| crystal | system | theory | remark | result |
|---|---|---|---|---|
| bare W(110) | reaction Ta(NtBu)(NMe2)3 → Ta(NtBu)(NMe2)2* + NMe2* (Ta(NtBu)(NMe2)3 = (tert-butylimido)tris(dimethylamido)tantalum) at a full inhibitor layer of aniline (bound by aniline → C6H6N* + ½ H2; 2.7 per nm²), 1.48 nm² cell, gas at 10 Pa | transition-state theory on r2SCAN+rVV10 | not checked against measurements; the inhibitors move aside, over an unknown barrier; the product can fall back, so it assumes a further step that takes 1 s; with estimated vibrations | log10 of the net rate per site in s⁻¹ at 150 °C, for this reaction in the absence of competing ones -12.8; log10 of the net rate per site in s⁻¹ at 250 °C, for this reaction in the absence of competing ones -14.0; log10 of the net rate per site in s⁻¹ at 350 °C, for this reaction in the absence of competing ones -14.8 |
| a-HfO2 with an OH site density of 6.7 sites/nm² | reaction O-H* + HfCl4 → O-HfCl3* + HCl at a full inhibitor layer of hexafluoroacetylacetone (enol) (bound by Hhfac + OH* → C5HO2F6* + H2O; 2.5 per nm²), less one molecule per cell,, supercell area 1.19 nm², p_gas = 10 Pa | transition-state theory on HSE06-D3(BJ)//r2SCAN+rVV10 | not checked against measurements; one patch of a glass that a learned potential made; the reference layer relaxed to a lower form; with estimated vibrations | log10 of the net rate per site in s⁻¹ at 150 °C, for this reaction in the absence of competing ones 1.6; log10 of the net rate per site in s⁻¹ at 250 °C, for this reaction in the absence of competing ones 3.8; log10 of the net rate per site in s⁻¹ at 350 °C, for this reaction in the absence of competing ones 4.1 |
| clean (0001) facet of Ru | reaction Ru(acac)3 → C15H20O6Ru* + H* (by C-H scission; Ru(acac)3 = tris(acetylacetonato)ruthenium) at a full inhibitor layer of acetic acid (bound by AcOH → C2H3O2* + ½ H2; 7.6 per nm²), supercell area 1.57 nm², p_gas = 10 Pa | transition-state theory on optB88-vdW//r2SCAN+rVV10 | not checked against measurements; a higher saddle may lie on the way; a product has no bond to the surface, and might desorb; assumes that the H is carried off; the inhibitors move aside, over an unknown barrier; with estimated vibrations | log10 of the net rate per site in s⁻¹ at 150 °C, for this reaction in the absence of competing ones -28.0; log10 of the net rate per site in s⁻¹ at 250 °C, for this reaction in the absence of competing ones -24.0; log10 of the net rate per site in s⁻¹ at 350 °C, for this reaction in the absence of competing ones -21.2 |
| a-TiO2 with an OH site density of 4.1 sites/nm² | reaction O-H* + Ru(dmpd)2 → O-Ru(dmpd)* + Hdmpd (Ru(dmpd)2 = bis(2,4-dimethylpentadienyl)ruthenium), supercell area 1.46 nm², p_gas = 10 Pa | transition-state theory on HSE06-D3(BJ)//r2SCAN+rVV10 | r2SCAN+rVV10 missed its lab check on sticking probabilities; an upper limit; one patch of a glass that a learned potential made | log10 of the net rate per site in s⁻¹ at 150 °C, for this reaction in the absence of competing ones 0.3; log10 of the net rate per site in s⁻¹ at 250 °C, for this reaction in the absence of competing ones 3.4; log10 of the net rate per site in s⁻¹ at 350 °C, for this reaction in the absence of competing ones 3.1 |
| (110) face of silicon in which every outermost atom carries one hydrogen atom | reaction Si3H8 → SiH(SiH3)2* + H* (opening one of the surface's Si-Si bonds), supercell area 1.25 nm², p_gas = 10 Pa | transition-state theory on r2SCAN+rVV10 | this method missed its lab check on sticking probabilities; the product can fall back, so it assumes a further step that takes 1 s; with estimated vibrations | log10 of the net rate per site in s⁻¹ at 150 °C, for this reaction in the absence of competing ones -26.1; log10 of the net rate per site in s⁻¹ at 250 °C, for this reaction in the absence of competing ones -21.3; log10 of the net rate per site in s⁻¹ at 350 °C, for this reaction in the absence of competing ones -19.3; log10 of the net rate per site in s⁻¹ at 450 °C, for this reaction in the absence of competing ones -18.4 |
| hydroxylated rutile SnO2(110) (4.7 terminal and 4.7 bridging OH per nm²) | reaction O-H* + RuCp2 → O-Ru(C5H5)* + CpH (RuCp2 = bis(cyclopentadienyl)ruthenium), supercell area 1.29 nm², p_gas = 10 Pa | transition-state theory on HSE06-D3(BJ)//r2SCAN+rVV10 | r2SCAN+rVV10 missed its lab check on sticking probabilities; an electron probably moves on adsorption; other bonds change too; sensitive to the slab's thickness | log10 of the net rate per site in s⁻¹ at 150 °C, for this reaction in the absence of competing ones -17.7; log10 of the net rate per site in s⁻¹ at 250 °C, for this reaction in the absence of competing ones -13.4; log10 of the net rate per site in s⁻¹ at 350 °C, for this reaction in the absence of competing ones -10.6; log10 of the net rate per site in s⁻¹ at 450 °C, for this reaction in the absence of competing ones -8.7 |
| a-SiO2 with an OH site density of 4.1 sites/nm² | reaction O-H* + CoCp(CO)2 → O-Co(CO)2* + CpH (CoCp(CO)2 = dicarbonyl(cyclopentadienyl)cobalt) at a full inhibitor layer of bis(dimethylamino)dimethylsilane (bound by SiMe2(NMe2)2 + H* → SiC4H12N* + C2H7N; 2.1 per nm²), supercell area 1.45 nm², p_gas = 10 Pa | transition-state theory on r2SCAN+rVV10 | not checked against measurements; one patch of a glass that a learned potential made; the slab has a lower form; with estimated vibrations | log10 of the net rate per site in s⁻¹ at 150 °C, for this reaction in the absence of competing ones -19.7; log10 of the net rate per site in s⁻¹ at 250 °C, for this reaction in the absence of competing ones -16.0; log10 of the net rate per site in s⁻¹ at 350 °C, for this reaction in the absence of competing ones -13.5 |
| clean (110) facet of Mo | reaction MoO2Cl2 → MoOCl2* + O* at a full inhibitor layer of CF3C2H4SH (bound by CF3C2H4SH → C3H4SF3* + ½ H2; 5.9 per nm²), supercell area 1.54 nm², p_gas = 10 Pa | transition-state theory on rev-vdW-DF2//r2SCAN+rVV10 | not checked against measurements; from a constrained structure, not a true saddle; its electronic state is in doubt; the final products' energy is unknown; the top may be a constrained point on the way into the layer; with estimated vibrations | log10 of the net rate per site in s⁻¹ at 250 °C, for this reaction in the absence of competing ones -39.9; log10 of the net rate per site in s⁻¹ at 400 °C, for this reaction in the absence of competing ones -31.2; log10 of the net rate per site in s⁻¹ at 550 °C, for this reaction in the absence of competing ones -25.6 |
| bare Cu(111) | reaction [C4H9S]* + TiI4 → I* + [C4H9S]TiI3 at a full inhibitor layer of butanethiol (bound by BuSH → C4H9S* + ½ H2; 6.1 per nm²), less one molecule per cell,, 1.48 nm² cell, gas at 10 Pa | transition-state theory on optB88-vdW//r2SCAN+rVV10 | not checked against measurements; from a constrained structure, not a true saddle; the separated products may be too high; the top may be a constrained point on the way into the layer; with estimated vibrations | log10 of the net rate per site in s⁻¹ at 250 °C, for this reaction in the absence of competing ones -10.8; log10 of the net rate per site in s⁻¹ at 400 °C, for this reaction in the absence of competing ones -8.6; log10 of the net rate per site in s⁻¹ at 550 °C, for this reaction in the absence of competing ones -7.1 |
| amorphous Si3N4 surface with 4.3 NH2 nm⁻² and 4.3 NH nm⁻² | reaction [C9H21NO3Si]H* + Hf(NMe2)4 → [C9H21NO3Si]Hf(NMe2)3* + HNMe2 (Hf(NMe2)4 = tetrakis(dimethylamido)hafnium) at a full inhibitor layer of (3-aminopropyl)triethoxysilane (bound by APTES → SiC9H22NO3* + H*; 1.7 per nm²), less one molecule per cell,, supercell area 1.16 nm², p_gas = 10 Pa | transition-state theory on HSE06-D3(BJ)//r2SCAN+rVV10 | not checked against measurements; its edge-sharing tetrahedra may be unusually reactive; one patch of a glass that a learned potential made; the slab has a lower form; with estimated vibrations | log10 of the net rate per site in s⁻¹ at 150 °C, for this reaction in the absence of competing ones -15.6; log10 of the net rate per site in s⁻¹ at 250 °C, for this reaction in the absence of competing ones -14.2; log10 of the net rate per site in s⁻¹ at 350 °C, for this reaction in the absence of competing ones -13.2 |
| OH-terminated a-WO3 (4.1 OH/nm²) as a model for tungsten native oxide | reaction O-[C5H13O2Si]* + MoO2Cl2 → O-MoOCl2(O[C5H13O2Si])* at a full inhibitor layer of trimethoxy(propyl)silane (bound by Si(nPr)(OMe)3 + H* → SiC5H13O2* + CH4O; 2.0 per nm²), less one molecule per cell,, supercell area 1.46 nm², p_gas = 10 Pa | transition-state theory on ωB97M-V//r2SCAN+rVV10 | not checked against measurements; from a constrained structure, not a true saddle; one patch of a glass that a learned potential made; the product can fall back, so it assumes a further step that takes 1 s; with estimated vibrations | log10 of the net rate per site in s⁻¹ at 250 °C, for this reaction in the absence of competing ones -14.8; log10 of the net rate per site in s⁻¹ at 400 °C, for this reaction in the absence of competing ones -14.6; log10 of the net rate per site in s⁻¹ at 550 °C, for this reaction in the absence of competing ones -14.4 |
| TiN(100) (clean surface) | reaction [C6H5N]H* + MoO2(acac)2 → [C6H5N]MoO2(acac)* + Hacac (MoO2(acac)2 = bis(acetylacetonato)dioxomolybdenum) at a full inhibitor layer of aniline (bound by aniline → C6H6N* + ½ H2; 4.5 per nm²), less one molecule per cell,, supercell area 1.78 nm², p_gas = 10 Pa | transition-state theory on r2SCAN+rVV10 | not checked against measurements; from a constrained structure, not a true saddle; its electronic state is in doubt; the top may be a constrained point on the way into the layer; with estimated vibrations | log10 of the net rate per site in s⁻¹ at 150 °C, for this reaction in the absence of competing ones 1.8; log10 of the net rate per site in s⁻¹ at 250 °C, for this reaction in the absence of competing ones 0.9; log10 of the net rate per site in s⁻¹ at 350 °C, for this reaction in the absence of competing ones 0.4 |
| amorphous Al2O3 with 7.2 OH per nm² | reaction O-H* + MoCl5 → O-MoCl4* + HCl at a full inhibitor layer of FC6H4NH2 (bound by FC6H4NH2 + OH* → C6H5NF* + H2O; 3.6 per nm²), less one molecule per cell,, 1.11 nm² cell, gas at 10 Pa | transition-state theory on HSE06-D3(BJ)//r2SCAN+rVV10 | not checked against measurements; one patch of a glass that a learned potential made; other bonds change too; the slab has a lower form; with estimated vibrations | log10 of the net rate per site in s⁻¹ at 250 °C, for this reaction in the absence of competing ones 1.9; log10 of the net rate per site in s⁻¹ at 400 °C, for this reaction in the absence of competing ones 2.1; log10 of the net rate per site in s⁻¹ at 550 °C, for this reaction in the absence of competing ones 1.6 |
| a-MoO3 with 4.1 OH/nm² (Mo native oxide model) | reaction O-H* + Ru(cymene)(chd) → O-Ru(cymene)(chd·H)* (Ru(cymene)(chd) = (1,3-cyclohexadiene)(p-cymene)ruthenium), supercell area 1.46 nm², p_gas = 10 Pa | transition-state theory on r2SCAN+rVV10 | this method missed its lab check on sticking probabilities; a lower path may exist; an upper limit; from a constrained structure, not a true saddle; one patch of a glass that a learned potential made; the product can fall back, so it assumes a further step that takes 1 s; with estimated vibrations | log10 of the net rate per site in s⁻¹ at 150 °C, for this reaction in the absence of competing ones -8.9; log10 of the net rate per site in s⁻¹ at 250 °C, for this reaction in the absence of competing ones -7.3; log10 of the net rate per site in s⁻¹ at 350 °C, for this reaction in the absence of competing ones -6.6; log10 of the net rate per site in s⁻¹ at 450 °C, for this reaction in the absence of competing ones -7.6 |
| (3 OH + 1 H2O) per 4 top Ga atoms on GaN(0001) | reaction O-H* + MoO2Cl2 → O-MoO2Cl* + HCl, supercell area 1.05 nm², p_gas = 10 Pa | transition-state theory on rev-vdW-DF2//r2SCAN+rVV10 | this method missed its lab check on sticking probabilities; a lower path may exist; includes a rearrangement of the surface; other bonds change too; the polar slab has an unscreened field; the slab has a lower form | log10 of the net rate per site in s⁻¹ at 150 °C, for this reaction in the absence of competing ones -0.5; log10 of the net rate per site in s⁻¹ at 250 °C, for this reaction in the absence of competing ones -1.0; log10 of the net rate per site in s⁻¹ at 350 °C, for this reaction in the absence of competing ones -1.3; log10 of the net rate per site in s⁻¹ at 450 °C, for this reaction in the absence of competing ones -1.5 |
| wurtzite CoO(0001) with 5.7 bridging OH per nm² (a model of cobalt's native oxide) | reaction O-H* + HfCl4 → O-HfCl3* + HCl at a full inhibitor layer of 3-hexyne (bound by hexyne + H* → C6H11*; 2.8 per nm²), 1.40 nm² cell, gas at 10 Pa | transition-state theory on r2SCAN+rVV10 | not checked against measurements; from a constrained structure, not a true saddle; the separated products may be too high; the true top may be higher; with estimated vibrations | log10 of the net rate per site in s⁻¹ at 150 °C, for this reaction in the absence of competing ones -5.2; log10 of the net rate per site in s⁻¹ at 250 °C, for this reaction in the absence of competing ones -4.4; log10 of the net rate per site in s⁻¹ at 350 °C, for this reaction in the absence of competing ones -3.8 |
| clean (111) facet of Rh | reaction [C4H9S]* + MoO2Cl2 → Cl* + [C4H9S]MoO2Cl at a full inhibitor layer of butanethiol (bound by BuSH → C4H9S* + ½ H2; 7.0 per nm²), supercell area 0.99 nm², p_gas = 10 Pa | transition-state theory on rev-vdW-DF2//r2SCAN+rVV10 | not checked against measurements; a lower path may exist; an inhibitor lifts off the surface, over an unknown barrier; from a constrained structure, not a true saddle; includes a rearrangement of the surface; its electronic state is in doubt; r2SCAN+rVV10's magnetism here may be an artefact; the final products' energy is unknown; with estimated vibrations | log10 of the net rate per site in s⁻¹ at 250 °C, for this reaction in the absence of competing ones -46.2; log10 of the net rate per site in s⁻¹ at 400 °C, for this reaction in the absence of competing ones -36.0; log10 of the net rate per site in s⁻¹ at 550 °C, for this reaction in the absence of competing ones -29.4 |
| bare (010) surface plane of NiSi (Pnma indexing, shortest cell edge along b) | reaction MoO2Cl2 → MoO2Cl* + Cl* at a full inhibitor layer of butanethiol (bound by BuSH → C4H9S* + H*; 4.4 per nm²), less one molecule per cell,, supercell area 1.13 nm², p_gas = 10 Pa | transition-state theory on rev-vdW-DF2//r2SCAN+rVV10 | not checked against measurements; from a constrained structure, not a true saddle; the reference layer relaxed to a lower form; the slab has a lower form; the top may be a constrained point on the way into the layer; with estimated vibrations | log10 of the net rate per site in s⁻¹ at 250 °C, for this reaction in the absence of competing ones 1.5; log10 of the net rate per site in s⁻¹ at 400 °C, for this reaction in the absence of competing ones 1.1; log10 of the net rate per site in s⁻¹ at 550 °C, for this reaction in the absence of competing ones -0.5 |